Simulation summary

PBEsol gives Sn$_2$GeSiO$_8$ (Pmmm, No. 47) a calculated VBM–CBM gap of 1.3 eV. r²SCAN+rVV10 predicts that a two-dimensional (2D) nanosheet of rhombohedral boron nitride (3L) (remark: doubtful) has an E$_{vac}$ − E$_{VBM}$ of 5.9 eV. PBE predicts that Si substituting for B in Na3BN2 (P21/c) (1 in 4) has a total spin moment per cell of 0.944 μ_B and a maximum site-projected spin moment of 0.138 μ_B. MACE-MPA-0+D3(BJ) (machine-learned potential) gives InGaSe$_2$ (P$\bar{3}$m1, No. 164) a K$_0$ of 33 GPa. PBEsol gives neutral interstitial B ($\mathrm{B_{i}}$) in CsCl-type ruthenium monosilicide (Pm$\bar{3}$m, No. 221) (32-atom host supercell) a density of states within about 0.4 eV of the Fermi energy of 0.273 states/eV per atom. PBEsol gives Nb substituting for Zr in C15 ZrZn2 (Fd-3m) (1 in 8) a density of states within about 0.4 eV of the Fermi energy of 0.931 states/eV per atom. LDA predicts that the (100) facet of TaSiAs (P4/nmm, No. 129) (10.4 Å thick) has a vacuum work function of 4.7 eV. rev-vdW-DF2 predicts that Li4Mg4AsP3 (P-43m) has a m$_h$* (harmonic average over directions) of 0.355 mₑ. PBEsol gives the (11$\bar{2}$0) facet of WC-type tantalum(IV) carbide (10.6 Å thick) a ⟨d$_{NN}$⟩ of 2.170 Å, a film thickness (nucleus to nucleus) of 8.812 Å and a shortest interatomic distance of 2.035 Å. PBEsol predicts that Ag6Pb6Au2BiSb (Amm2) has a volume of 24 Å^3/atom. PBEsol predicts that the (101) facet of cooperite (platinous sulfide) (12.1 Å thick) has a ⟨d$_{NN}$⟩ of 2.273 Å, a film thickness (nucleus to nucleus) of 10.33 Å and a shortest interatomic distance of 2.227 Å. r2SCAN gives the (010) surface of CrSb2 (Pnnm) (13.8 Å film) (remark: not the ground state) a total magnetic moment per atom of 1.1 μ_B/atom. r2SCAN predicts that KAgBr$_2$ (P$\bar{3}$m1, No. 164) has a volume of 29 Å^3/atom. PET-OMAD-S (machine-learned potential) gives a neutral C-site vacancy (VC) (next to 1 Nb, 1 Ta and 4 Ti) in TiTaNbC$_3$ (I4mm, No. 107) (30-atom cell, μ$_i$ = μ$_i$(pure element)) a formation energy E$_f$ of 0.7 eV. HSE06 predicts that the (100) surface of Li2VAlO4 (Pmmn) (10.1 Å film) has a calculated VBM–CBM gap of 3.0 eV. PBEsol predicts that the (101) facet of YB$_2$C$_2$ (P4/mbm, No. 127) (5.8 Å thick) has a vacuum work function of 3.5 eV. PBEsol predicts that Ge substituting for In in InAlN2 (I-42d) (under +1.2% of biaxial strain in the (001) plane (on the ordered crystal's own axes), 1 in 8) has an energy of substitution of 0.8 eV. MACE-MPA-0+D3(BJ) (machine-learned potential) predicts that chernovite (yttrium orthoarsenate) has an E$_{form}$ of -2.6 eV atom⁻¹. PBEsol+D3 gives rutile-type calcium dibromide (P4$_2$/mnm, No. 136) (remark: doubtful: it includes the strain energy of another functional's geometry) an E$_{form}$ of -2.3 eV atom⁻¹. Experimentally, CaBr2 (Pnnm) has a formation enthalpy of -675 kJ/mol (298 K). PET-OMat-S (machine-learned potential) gives Ga5N2PAs2 (Cm) a K$_0$ of 89 GPa. PBEsol gives the (100) surface of NaFeAs (P4/nmm) (7.7 Å film) (remark: doubtful) a ⟨d$_{NN}$⟩ of 2.462 Å, a film thickness (nucleus to nucleus) of 6.847 Å and a shortest interatomic distance of 2.243 Å. r2SCAN predicts that elemental rubidium (P1, No. 1) has a density of states within about 0.4 eV of the Fermi energy of 0.845 states/eV per atom. PBE gives a Fe substitutional on Ni (FeNi) in skutterudite NiSb$_3$ (x_Fe = 12.5%) (remark: doubtful) a density of states within about 0.4 eV of the Fermi energy of 0.449 states/eV per atom. MACE-MPA-0 (machine-learned potential) predicts that a neutral Ge vacancy (4-fold site) in LiSr2Ge3 (Pnnm) (48-atom cell, from the pure elements) has a formation energy E$_f$ of 1.3 eV. r2SCAN gives the (010) facet of MgPbS$_2$ (Pmmn, No. 59) (17.1 Å thick) an EA of 2.9 eV. PBE gives neutral interstitial Cu ($\mathrm{Cu_{i}}$) in Si$_7$C (P$\bar{4}$3m, No. 215) (32-atom host supercell) a max. displacement of host atoms of 0.082 Å. SCAN gives the (11$\bar{2}$0) facet of Mg$_4$TeSe$_3$ (R3m, No. 160) (10.8 Å thick) an EA of 3.3 eV. PBE gives neutral Fe on the Li site (FeLi) in dilithium iron tetrachloride (Cmmm, No. 65) (28-atom host supercell) a density of states within about 0.4 eV of the Fermi energy of 0.400 states/eV per atom, a near-E$_F$ spin polarization of -100 %, a total spin moment per cell of 19 μ_B and a maximum site-projected spin moment of 3.467 μ_B. PBE gives a C substitutional on N (CN) (next to 3 Al and 3 Y) in Y$_2$ScAlN$_4$ (R$\bar{3}$m, No. 166) (1 of 16 replaced) a lattice parameter a of 3.302 Å, a c lattice constant of 31.67 Å, a mean dopant-site bond length (CN = 6) of 2.336 Å and a volume change per atom of 0.865 %. PBEsol gives the (010) facet of CoCuSi$_2$ (Pmc2$_1$, No. 26) (16.9 Å thick) a density of states within about 0.2 eV of the Fermi energy of 0.433 states/eV per atom. r²SCAN+D3(BJ)-ATM gives La$_3$YAl$_4$O$_{12}$ (Im$\bar{3}$m, No. 229) (remark: doubtful) a m$_h$* (harmonic average over directions) of 0.871 mₑ. revPBE gives a W substitutional on Ti (WTi) in titanium monosilicide (Cmmm, No. 65) (1 of 16 replaced) a density of states within about 0.4 eV of the Fermi energy of 0.616 states/eV per atom.